Simulation summary

the YRhTe (210) surface [F-43m, #216] was studied in r2SCAN+rVV10, where its surface energy equals 1.32 J/m2.